Task: estimate the r2SCAN-D4/SMD//B3LYP-D4 result for H3O⁺-mediated Si–O bond hydrolysis in SiF3–OSiH3 (SiO2 cluster model) in aqueous solution (1 further explicit water, etchant at 1 mol/L, associative path) (remark: this method missed its lab check; a structure keeps a stray imaginary mode; with so few waters the separated reactants lie too high, so the etchant seems too reactive).
Answer: Gibbs energy of the second intermediate relative to the separated reactants (adduct, 25 °C) 81.0 kJ/mol

Task: estimate the ωB97M-V/C-PCM//B3LYP-D4 result for Si–O hydrolysis of SiF3-OPO(OH)2 (PSG cluster model) in pure water (3 further explicit waters, in pure water, associative path) (remark: this method missed its lab check).
Answer: Gibbs energy of the second intermediate relative to the separated reactants (adduct, 25 °C) -37.0 kJ/mol